{"formula": "CsTlO", "sg": "P-1", "xc": "GGA-PBEsol", "highest zone-center phonon frequency of the computed cell [cm^-1]": 357.9}
{"formula": "WVS4", "case": "neutral S vacancy (next to 2 V and 1 W) in a sheet, 36-atom cell", "xc": "GGA-PBEsol", "N(E) within ~0.4 eV of EF [states/eV per atom]": 0.395}
{"formula": "tetragonal O6Sr2TiZr", "sg": "No. 123", "xc": "GGA-PBEsol", "enthalpy of formation [eV per atom]": -3.31}
{"formula": "rhombohedral ordered Mg3As0.5P1.5", "sg": "No. 166", "xc": "PW91", "mh* (harmonic average over directions) [m₀]": 0.521}
{"formula": "Si2CO2", "case": "sheet", "xc": "GGA-PBEsol", "VBM depth below vacuum [eV]": 7.13}
{"formula": "trigonal Al8As2P3Sb3", "sg": "No. 156", "case": "Sn_As defect (site 2 of 2), 1 in 6", "xc": "r2SCAN meta-GGA", "remark": "doubtful", "total magnetization of the cell [Bohr magnetons]": 0.181, "maximum spin magnetic moment on a single atom [Bohr magnetons]": 0.034}
{"formula": "trigonal Al3CoCu", "sg": "No. 156", "case": "Au_Cu defect, 1 in 6", "xc": "GGA-PBE", "remark": "doubtful: it includes the strain energy of another functional's geometry", "substitution energy [eV]": -0.16}
{"formula": "rhombohedral ordered Ge0.7Si0.3", "sg": "No. 160", "case": "neutral V_Ge defect (site 7 of 7), 30-atom cell, Si-rich", "xc": "GGA-PBEsol", "remark": "doubtful: it includes the strain energy of another functional's geometry", "E_f [eV]": 2.71}